Computed values

1. Ba<sub>2</sub>AlTe<sub>4</sub> (P2<sub>1</sub>/m), Br<sub>Te</sub> defect (site 1 of 3), site fraction 1/16: r2SCAN meta-GGA (remark: doubtful) N(E) within ~0.4 eV of E<sub>F</sub> 0.120 states/eV per atom